Computed values

compound & space group & case & theory & Debye temperature from elastic constants [K] \\
\hline
Al2STe2 & Imm2 & - & BLYP & 206.7 \\
VCr$_{2}$AlB$_{4}$ (vanadium chromium aluminum boride) & Pmmm, No. 47 & - & DFT-PBEsol & 995.8 \\
CuPd$_{4}$Se (copper palladium selenide) & C2/m, No. 12 & - & DFT-PBEsol & 253.3 \\
Hf$_{2}$CrZn intermetallic & P4/mmm, No. 123 & - & DFT (r2SCAN) & 270.7 \\
NaAgI6 & P-1 & - & hybrid DFT (HSE06) & 78.35 \\
Mg2HgZnSe4 & R3m & - & DFT-PBEsol & 204.4 \\
Pd$_{2}$AuIn intermetallic & P4/mmm, No. 123 & - & DFT-PBEsol & 282.8 \\
CuTi$_{2}$Te$_{4}$ (copper titanium telluride) & C2/m, No. 12 & - & DFT-PBEsol & 245.4 \\
BaPbTe$_{2}$ (barium lead telluride) & P4/mmm, No. 123 & - & vdW-DF-C09 & 153.2 \\
GaAl$_{2}$Sb$_{3}$ (gallium aluminum antimonide) & P3m1, No. 156 & - & DFT (r2SCAN) & 286.5 \\
Ni$_{3}$Li intermetallic & Pmm2, No. 25 & - & DFT (LDA) & 468.4 \\
CaYPt$_{2}$Ga intermetallic & Imm2, No. 44 & - & DFT (r2SCAN) & 244.8 \\
MgCdZnHgS$_{4}$ & Pmm2, No. 25 & constrained to the MgCdZnHgSe$_{4}$ lattice & DFT-PBEsol & 249.6 \\
Ag$_{3}$TlGa$_{2}$Te$_{6}$ (silver thallium gallium telluride) & I$\bar{4}$, No. 82 & - & DFT (r2SCAN) & 166.9 \\
Rb$_{5}$AgAs$_{2}$ (rubidium silver arsenide) & R$\bar{3}$m, No. 166 & - & DFT (r2SCAN) & 131.8 \\
Na$_{2}$BrI & Imma, No. 74 & - & PBEsol+D3 & 196.0 \\